Calculated properties

1. reaction Ti(N(CH3)2)3Cp(g) + 1/3 Si3H8(g) → TiSi(s) + 3 CH3NCH2(g) + 5/2 C2H4(g) + 1/3 H2(g): RPBE//rev-vdW-DF2 (remark: this method missed its lab check, putting depositions too far uphill) electronic reaction energy 2.64 eV, reaction free energy with each gas at 1 bar (200 °C) -0.94 eV, reaction free energy with each gas at 1 bar (300 °C) -1.63 eV, reaction free energy with each gas at 1 bar (400 °C) -2.32 eV
2. reaction Hf(CH3O)(MeCp)2(CH3)(g) + SiH3N(CH3)2(g) → HfSi(s) + 2 cyclo[C(CH2)CHCHCHCH](g) + CH3NCH2(g) + HCHO(g) + 3 H2(g) + CH4(g): r2SCAN+rVV10//rev-vdW-DF2 (remark: this method missed its lab check, putting depositions too far uphill) electronic reaction energy 7.19 eV, reaction free energy with each gas at 1 bar (200 °C) 2.64 eV, reaction free energy with each gas at 1 bar (300 °C) 1.84 eV, reaction free energy with each gas at 1 bar (400 °C) 1.04 eV
3. reaction Ir(C2H4)2Cp(g) + 11/8 O2(g) → Ir(s) + 3/4 CpH(g) + 2 C2H4(g) + 5/4 CO2(g) + 1/4 H2O(g): r2SCAN+rVV10//rev-vdW-DF2 (remark: this method missed its lab check, putting depositions too far uphill) electronic reaction energy -5.56 eV, reaction free energy with each gas at 1 bar (200 °C) -7.02 eV, reaction free energy with each gas at 1 bar (300 °C) -7.31 eV, reaction free energy with each gas at 1 bar (400 °C) -7.59 eV
4. reaction Co(iPr-dad)2(g) + Si2Cl6(g) + H2(g) → CoSi2(s) + 6 C2H4(g) + 4 HCN(g) + 6 HCl(g), iPr-dad: 1,4-diisopropyl-1,4-diazabutadiene: rev-vdW-DF2 (remark: this method missed its lab check, putting depositions too far uphill) electronic reaction energy 13.90 eV, reaction free energy with each gas at 1 bar (200 °C) 2.86 eV, reaction free energy with each gas at 1 bar (300 °C) 0.83 eV, reaction free energy with each gas at 1 bar (400 °C) -1.19 eV